We ran r2SCAN+rVV10 on a Cl atom (bonded to Al, and to Hf of the surface) of intact adsorbed AlMe2Cl on hydroxylated monoclinic HfO2(-111) surface (2.3 terminal OH/nm², 2.3 bridging OH/nm²) (coverage = 0.76/nm2) and found that its d_Cl-Al is 2.27 angstrom, its distance from adsorbate Cl to the bonded surface Hf atom is 2.68 angstrom and its height above the topmost non-hydrogen atom of the adsorbate-free surface is 0.9 angstrom. We ran r2SCAN on HSE06 geometries on a hafnium vacancy (VHf) in hafnium silicate (I41/amd, tetragonal) (charge +2, spin 1, about C2 symmetry, nucleus: Si with 4 O at 1.60 to 1.70 Å, 1.7 Å from the atom with the most spin, mean of 2 alike) (remark: the state is in doubt) and found that its spin density integrated over the atom's Voronoi cell is -0.009 electrons. When the Σ9 (114)[1-10] symmetric tilt grain boundary in bcc Mo is calculated with r2SCAN + Landauer transport (remark: this method missed its lab check), the AR is 0.891 fΩ m², the average electron reflection coefficient is 52.3 % and the Landauer conductance per unit cross-sectional area is 0.5869 ×10¹⁵ S/m². We ran HSE06 on an interstitial hafnium atom (Hf(i)) in silicon (most stable configuration on the diffusion path) (remark: the same calculation in r2SCAN missed its lab check) and found that its relaxation volume in charge state 0 is 11.3 Å3. We ran PBE0-D3(BJ)/SMD//B3LYP-D4 with no outer waters on the aqueous equilibrium [Cu(NH3)2]⁺ + NH3 ⇌ [Cu(NH3)3]⁺ (remark: the same calculation in ωB97M-V/SMD missed its lab check; the method's mean absolute error on like measurements is 8.8 log units) and found that its common logarithm of the equilibrium binding constant at 25 °C is 0.1. We ran ωB97X-D3(BJ) on gaseous GaMe3(NH3)⁺ (doublet, cation of: amminetrimethylgallium) and found that its shortest centre–ligand Ga–C bond distance is 1.942 angstrom, its longest centre–ligand distance r_max(Ga–C) is 2.403 angstrom, its gallium–nitrogen distance is 2.109 angstrom, its minimum bond angle θ(C–Ga–C) is 98 °, its largest ∠C–Ga–C is 143 ° and its min ∠C-Ga-N is 97 °. We ran PBEsol on r2SCAN geometries on Ag migration by the vacancy mechanism in TaSi2 (P6222) (on Si's site, paired with a vacancy of Si) (remark: not checked against measurements) and found that its vacancy–solute binding energy, positive for attraction is 0.02 eV. We ran LAK on r2SCAN geometries on an O atom (bonded to 2 In, 1 Ga and 1 Zn at 1.93 to 2.39 Å) in a-InGaZnO4 at a low density of 5.24 g/cm³ (defect-free, melt-quenched sample 7) (remark: such values missed their lab check; a learned potential made the glass) and found that its C_Q (e²qQ/h) of ¹⁷O is 2.16 MHz.